Simulation summary

| crystal | symmetry | theory | highest polar longitudinal frequency [cm-1] |
|---|---|---|---|
| rhombohedral Ba₃LaRhO₆ | R3̄c | r2SCAN | 531 |
| CaTiSi2O7 | C2 | r2SCAN | 1106 |